First-principles data

With r2SCAN + T-matrix and Boltzmann transport, we obtain for a molybdenum dopant on a silicon site in zincblende carborundum (charge +2, defect conc. 1E20 cm-3, w/o free-carrier scattering) (remark: this method missed its lab check on dopants that give free carriers; the defect's scattering is probably a little low; may not be converged in the phonon mesh) a lattice thermal conductivity at 300 K (with only the defect's force-constant change) of 328 W/(m K). With HSE06 (partly with r2SCAN force constants) + T-matrix and Boltzmann transport, we obtain for an oxygen dopant on a phosphorus site in indium monophosphide (InP) (charge state q = 0, spin S = 1/2, defect density 1×10²⁰ cm⁻³) (remark: the same calculation in r2SCAN missed its lab check; leaves out scattering by the defect's spin or reorientation) a lattice thermal conductivity at 300 K (with only the defect's mass change) of 69.1 W/(m K) and a lattice thermal conductivity at 300 K (with only the defect's force-constant change) of 46.5 W/(m K). With r2SCAN + T-matrix and Boltzmann transport, we obtain for an antimony dopant on an aluminum site in α-aluminum(III) oxide (orientationally averaged, 1×10²⁰ cm⁻³ defects in the -2 charge state, Sb displaced from the lattice site on relaxation, without phonon–carrier scattering) (remark: this method missed its lab check on dopants that give free carriers; may not be converged in the phonon mesh; the change in the bonds probably reaches beyond the atoms calculated) a lattice thermal conductivity at 300 K (with only the defect's mass change) of 30.1 W/(m K). With HSE06 (partly with r2SCAN force constants) + T-matrix and Boltzmann transport, we obtain for a tin dopant on a magnesium site in magnesium monoxide (MgO) (charge +2, defect conc. 1E20 cm-3, w/o free-carrier scattering) (remark: the same calculation in r2SCAN missed its lab check on dopants that give free carriers; the defect's scattering is probably a little low) a lattice thermal conductivity at 300 K (with only the defect's force-constant change) of 48.2 W/(m K). With PBEsol (partly with r2SCAN force constants) + T-matrix and Boltzmann transport, we obtain for a zirconium dopant on a boron site in zincblende boron monophosphide (1×10²⁰ cm⁻³ defects in the +1 charge state, Zr displaced from the lattice site on relaxation, without phonon–carrier scattering) (remark: the same calculation in r2SCAN missed its lab check on dopants that give free carriers; from a small supercell, whose images affect the defect strongly) a lattice thermal conductivity at 300 K (free paths limited by boundaries to 20 nm) of 23.0 W/(m K), a lattice thermal conductivity at 300 K (free paths limited by boundaries to 100 nm) of 44.4 W/(m K) and a lattice thermal conductivity at 300 K (free paths limited by boundaries to 1000 nm) of 67.0 W/(m K). Calculations on a phosphorus dopant on an oxygen site in IGZO (ZnInGaO4) (R3m) (orientationally averaged, ordered configuration, Ga3Zn1-coordinated O site, defect charge +1, P displaced off-site on relaxation, scattering by free carriers not included) with PBEsol (partly with r2SCAN force constants) + T-matrix and Boltzmann transport (remark: the same calculation in r2SCAN missed its lab check on dopants that give free carriers; the defect's scattering is probably a little low; the real, disordered material conducts heat much less well) yield a lattice thermal conductivity at 300 K (1e17 defects/cm³) of 23.2 W/(m K), a lattice thermal conductivity at 300 K (1e18 defects/cm³) of 23.1 W/(m K), a lattice thermal conductivity at 300 K (1e19 defects/cm³) of 22.2 W/(m K), a lattice thermal conductivity at 300 K (1e20 defects/cm³) of 17.6 W/(m K) and a lattice thermal conductivity at 300 K (1e21 defects/cm³) of 9.54 W/(m K). Calculations on an oxygen dopant on a nitrogen site in cubic boron nitride (charge +1, defect conc. 1E20 cm-3, w/o free-carrier scattering) with HSE06 (partly with r2SCAN force constants) + T-matrix and Boltzmann transport (remark: the same calculation in r2SCAN missed its lab check on dopants that give free carriers) yield a lattice thermal conductivity at 300 K (with only the defect's mass change) of 896 W/(m K). Calculations on As on Ga's site in β-Ga2O3 (C2/m) (octahedral Ga site, neutral, 1e20 defects/cm³, averaged over directions) with PBEsol (partly with r2SCAN force constants) + T-matrix and Boltzmann transport (remark: the same calculation in r2SCAN missed its lab check) yield a lattice thermal conductivity at 300 K (with only the defect's mass change) of 17.0 W/(m K) and a lattice thermal conductivity at 300 K (with only the defect's force-constant change) of 15.5 W/(m K). Calculations on a phosphorus dopant on a gallium site in gallium mononitride (GaN) (charge +2, defect conc. 1E20 cm-3, w/o free-carrier scattering) with PBEsol (partly with r2SCAN force constants) + T-matrix and Boltzmann transport (remark: the same calculation in r2SCAN missed its lab check on dopants that give free carriers; the defect's scattering is probably a little low) yield a lattice thermal conductivity at 300 K (perpendicular to c) of 142 W/(m K) and a lattice thermal conductivity at 300 K (along c) of 135 W/(m K). With r2SCAN + T-matrix and Boltzmann transport, we obtain for the Ga vacancy in gallium monoarsenide (GaAs) (-3 charge state, excluding phonon scattering by free carriers) (remark: this method missed its lab check on dopants that give free carriers; the defect's scattering is probably a little low; the change in the bonds probably reaches beyond the atoms calculated; a lower structure may have been missed; this charge state may not be the stable one) a lattice thermal conductivity at 300 K (1e17 defects/cm³) of 42.5 W/(m K), a lattice thermal conductivity at 300 K (1e18 defects/cm³) of 41.7 W/(m K), a lattice thermal conductivity at 300 K (1e19 defects/cm³) of 35.6 W/(m K), a lattice thermal conductivity at 300 K (1e20 defects/cm³) of 18.8 W/(m K) and a lattice thermal conductivity at 300 K (1e21 defects/cm³) of 6.61 W/(m K). With PBEsol (partly with r2SCAN force constants) + T-matrix and Boltzmann transport, we obtain for C on Be's site in wurtzite BeO (P63mc) (charge -4, C relaxed off the site, like an interstitial beside a vacancy, no free-carrier scattering, averaged over directions) (remark: the same calculation in r2SCAN missed its lab check on dopants that give free carriers; the defect's scattering is probably a little low) a lattice thermal conductivity at 300 K (1e17 defects/cm³) of 369 W/(m K), a lattice thermal conductivity at 300 K (1e18 defects/cm³) of 356 W/(m K), a lattice thermal conductivity at 300 K (1e19 defects/cm³) of 266 W/(m K), a lattice thermal conductivity at 300 K (1e20 defects/cm³) of 95.7 W/(m K) and a lattice thermal conductivity at 300 K (1e21 defects/cm³) of 25.2 W/(m K). Calculations on a copper dopant on a gallium site in gallium monophosphide (GaP) (charge -2, defect conc. 1E20 cm-3, w/o free-carrier scattering) with PBEsol (partly with r2SCAN force constants) + T-matrix and Boltzmann transport (remark: the same calculation in r2SCAN missed its lab check on dopants that give free carriers; the change in the bonds probably reaches beyond the atoms calculated) yield a lattice thermal conductivity at 300 K (with only the defect's mass change) of 95.5 W/(m K).